Calculated properties

r²SCAN predicts that a neutral Cr-on-Al antisite defect (Cr(Al)) (next to 11 Al and 1 Cr) in tetragonal Al8Cr (space group I4/mmm) (27-atom cell) has a density of states within about 0.4 eV of the Fermi level of 0.451 states/eV per atom, a spin polarisation near the Fermi level of -9.19 % and a largest spin moment on one atom of 3.080 μB.

r²SCAN predicts that a neutral Hf-on-Pd antisite in ScHfIrPd (space group F-43m) (32-atom cell) has a density of states within about 0.4 eV of the Fermi level of 0.736 states/eV per atom.

GGA-PBEsol predicts that a Sb atom occupying a Se lattice site (Sb(Se)) in tetragonal In2AgMnSe4 (space group I-42m) (1 in 16) has a density of states within about 0.4 eV of the Fermi level of 0.297 states/eV per atom, a spin polarisation near the Fermi level of -50.15 %, a net spin moment of the cell of 17.82 μB and a largest spin moment on one atom of 4.001 μB.

SOGGA predicts that InSb (space group Cmcm) has a density of states within about 0.4 eV of the Fermi level of 0.417 states/eV per atom.

GGA-PBEsol predicts that a neutral La vacancy (V(La)) (6-fold site) in tetragonal Rh2La3C2N3 (space group I4/mmm) (50-atom cell) has a density of states within about 0.4 eV of the Fermi level of 0.261 states/eV per atom.

GGA-PBEsol predicts that a neutral In-on-Ru antisite defect (In(Ru)) in tetragonal In5RuLa (space group P4/mmm) (28-atom cell) has a density of states within about 0.4 eV of the Fermi level of 0.435 states/eV per atom.

GGA-PBEsol gives a neutral Y-on-Zn antisite defect (Y(Zn)) in triclinic Zn2IrY8 (space group P-1) (33-atom cell) a density of states within about 0.4 eV of the Fermi level of 0.927 states/eV per atom.

GGA-PBEsol gives tetragonal Al3Ni9C (space group P4/mmm) a density of states within about 0.4 eV of the Fermi level of 0.608 states/eV per atom.

BEEF-vdW predicts that a neutral Ca vacancy (V(Ca)) (14-fold site) in tetragonal Ag2PdCa3 (space group P4/mmm) (24-atom cell) (remark: doubtful) has a density of states within about 0.4 eV of the Fermi level of 0.513 states/eV per atom.

HSE06 gives a neutral Ag vacancy (site 3 of 4) in Au4Ag7Sb (space group C2/m) (36-atom cell) a density of states within about 0.4 eV of the Fermi level of 0.225 states/eV per atom.

r²SCAN gives a neutral Mn-on-Hf antisite defect (Mn(Hf)) in rhombohedral FeMn3Hf2 (space group R-3m) (24-atom cell) (remark: doubtful: the average over energy may be far from the value at the Fermi level itself, and can even change the other way) a density of states within about 0.4 eV of the Fermi level of 0.883 states/eV per atom.

r2SCAN-L predicts that triclinic In6Au5Sb4 (space group P1) has a density of states within about 0.4 eV of the Fermi level of 0.379 states/eV per atom.

HSE06 gives tetragonal Zn2CuNiPt2Ti2 (space group P-4m2) a density of states within about 0.4 eV of the Fermi level of 0.528 states/eV per atom.

WC predicts that tetragonal La8Ge5Te (space group I-4) has a density of states within about 0.4 eV of the Fermi level of 0.729 states/eV per atom.

HISS predicts that a Pt atom occupying an Ag lattice site (Pt(Ag)) in tetragonal In6AgBa (space group P4/mmm) (1 in 4) has a density of states within about 0.4 eV of the Fermi level of 0.289 states/eV per atom.

GGA-PBEsol predicts that orthorhombic BiZnTiLa2AsO2 (space group I2_12_12_1) has a density of states within about 0.4 eV of the Fermi level of 0.567 states/eV per atom and an energy of mixing from La2TiZnAs2O2 and La2TiZnBi2O2 in the P-4m2 structure of 19.55 meV/atom.

r²SCAN gives tetragonal ordered Ba0.5Sr0.25Ca0.25 (space group P4mm) a density of states within about 0.4 eV of the Fermi level of 1.319 states/eV per atom.

r²SCAN predicts that a neutral Pd interstitial in Pd3Sb2 (space group Ibam) (30-atom cell) has a density of states within about 0.4 eV of the Fermi level of 0.382 states/eV per atom.

rVV10 gives a Ga atom occupying a Sn lattice site (Ga(Sn)) in trigonal PtSnS2Te2 (space group P3m1) (25% Ga) a density of states within about 0.4 eV of the Fermi level of 0.316 states/eV per atom.

GGA-PBEsol gives Ru substituting for Sb in Cu3SbS4 (space group Pmn21) (1 in 4) a density of states within about 0.4 eV of the Fermi level of 0.356 states/eV per atom.

HISS gives a Ba atom occupying a La lattice site (Ba(La)) in tetragonal AlPt4La2Ge3 (space group P-4m2) (1 in 8) a density of states within about 0.4 eV of the Fermi level of 0.396 states/eV per atom.

MS-B86bl predicts that a neutral H interstitial in TiSn2PtS8 (space group P2/m) (24-atom cell) has a density of states within about 0.4 eV of the Fermi level of 0.130 states/eV per atom.

GGA-PBEsol predicts that a neutral Zr-on-Hf antisite defect (Zr(Hf)) (next to 3 C and 3 N) in monoclinic Zr3Hf3CN3 (space group Cm) (30-atom cell) has a density of states within about 0.4 eV of the Fermi level of 0.537 states/eV per atom.

HSE06 predicts that a Co atom occupying a Ni lattice site (Co(Ni)) in cubic NiPtV6 (space group Pm-3) (1 in 4) has a density of states within about 0.4 eV of the Fermi level of 0.809 states/eV per atom.

SCAN gives orthorhombic GaMg (space group Cmcm) a density of states within about 0.4 eV of the Fermi level of 0.285 states/eV per atom.

HISS predicts that a Zn atom occupying an Al lattice site (Zn(Al)) (next to 4 Al, 2 Nb and 6 Ti) in orthorhombic Al6NbTi5 (space group Immm) (1 in 18) has a density of states within about 0.4 eV of the Fermi level of 0.467 states/eV per atom.

r2SCAN+rVV10 gives Sn8Ge3Si5 (space group Pm) a density of states within about 0.4 eV of the Fermi level of 0.093 states/eV per atom.

r²SCAN predicts that a neutral Ta vacancy (V(Ta)) (site 2 of 3) in trigonal MoTa3C2 (space group P3m1) (24-atom cell) has a density of states within about 0.4 eV of the Fermi level of 0.426 states/eV per atom.

r²SCAN predicts that a Pd atom occupying a Ru lattice site (Pd(Ru)) (next to 1 Hf and 7 Sc) in trigonal Ru3HfSc2 (space group P-3m1) (1 in 18) has a density of states within about 0.4 eV of the Fermi level of 0.534 states/eV per atom.

HSE06 predicts that a neutral Y interstitial in Mg3Y3PdAuCu (space group P3) (27-atom cell) (remark: doubtful: a label or description may not fit the structure that was computed) has a density of states within about 0.4 eV of the Fermi level of 0.555 states/eV per atom.

GGA-PBEsol predicts that tetragonal Ni14FeCr (space group P4/mmm) has a density of states within about 0.4 eV of the Fermi level of 1.444 states/eV per atom, a spin polarisation near the Fermi level of -27.94 % and a largest spin moment on one atom of 2.867 μB.

r²SCAN gives a N atom occupying an O lattice site (N(O)) in rhombohedral GaLa3O (space group R-3m) (1 in 7) a density of states within about 0.4 eV of the Fermi level of 0.619 states/eV per atom.